First-principles data

Within r2SCAN+rVV10, a surface O atom (bonded to 5 Mg, and to Al of the adsorbate; 0.3 Å above the adsorbate-free surface's top heavy atom) beside intact adsorbed AlEt3 on clean MgO(100) (adsorbed at an areal density of 0.71/nm²) is found to have a smallest bond length d(O–Mg) of 2.17 Å, a longest O-Mg bond distance of 2.41 Å and an O–Al bond length to the adsorbate of 1.87 Å.